{"formula": "MgCdSeTe", "sg": "Pmm2", "xc": "r2SCAN meta-GGA", "density [g/cm³]": 4.617, "mean distance to the nearest neighbour [Å]": 2.667, "lattice constant a [Å]": 4.448, "lattice constant b [Å]": 4.458, "lattice constant c [Å]": 6.227, "mean distance from the Cd site to its 4 nearest neighbours [Å]": 2.752}